Calculated properties

Crystal; Space group; Case; measured; Functional; Incompressibility [GPa]
Ca2Au6Sb; P-3m1; -; -; r2SCAN; 86
bismuth scandium telluride BiSc3Te2; R-3m; -; -; r2SCAN; 66
AsLiO4Zn; I-4; -; -; r2SCAN+rVV10; 63
CsOTe2Ti2; P4/mmm; -; -; r2SCAN+rVV10; 47
NbO6SbTi; P2_1/c; -; -; r2SCAN; 114
yttrium tantalum germanide Y2Ta3Ge4; P2_1/c; -; -; r2SCAN; 145
nickel palladium silicide Ni2PdSi4; R-3m; -; -; r2SCAN; 170
Mo2O9P2; Pnma; -; -; r2SCAN+U; 70
ruthenium zinc silicide Ru5ZnSi4; P4/mmm; -; -; r2SCAN; 246
SmRhIn intermetallic; P-62m; -; -; r2SCAN; 103
BaBiGdO6Sr; P2_1; -; -; r2SCAN+rVV10; 128
lanthanum tin arsenide La2SnAs; R-3m; -; -; r2SCAN; 57
copper niobium selenide Cu2Nb3Se6; Cmc2_1; -; -; r2SCAN+rVV10; 88
Mg2Zn11 intermetallic; Pm-3; -; -; r2SCAN; 83
Ti3Cu2; I4/mmm; -; -; r2SCAN+rVV10; 137
orthorhombic yttrium fluoride; -; -; -; r2SCAN; 123
silver cadmium indium sulfide AgCd3InS5; P1; -; -; r2SCAN+rVV10; 62
hafnium zirconium nitride Hf2ZrN4; Pnma; -; -; r2SCAN+rVV10; 221
cadmium plutonium oxide CdPuO4; C2/m; -; -; r2SCAN; 153
hafnium copper silicide Hf4CuSi4; C2/m; -; -; r2SCAN; 161
Heusler AlNbRu2; -; -; -; r2SCAN; 249
zirconium molybdenum oxide ZrMoO4; P2/c; -; -; r2SCAN; 209
scandium iridium antimonide Sc6IrSb2; P-62m; -; -; r2SCAN+rVV10; 86
Sc4Ru3Ga intermetallic; R-3m; -; -; r2SCAN; 135
Co5Al6 intermetallic; P-3m1; -; -; r2SCAN; 151
gamma-Fe2SiO4; Fd-3m; -; bulk modulus = 197 GPa (spinel, static compression XRD); r2SCAN+U; 200
V5Mn6Ga intermetallic; Immm; nonmagnetic calculation; -; r2SCAN; 250
ruthenium tantalum sulfide RuTa3S8; Imm2; -; -; r2SCAN; 39
strontium manganese oxide Sr7Mn4O15; P2_1/c; -; -; r2SCAN+U; 117
defect chalcopyrite cadmium indium telluride; -; -; -; r2SCAN+rVV10; 29
copper(II) hexafluorotitanate; P-1; -; -; r2SCAN+rVV10; 34
PtGeAs; P2/m; -; -; r2SCAN; 133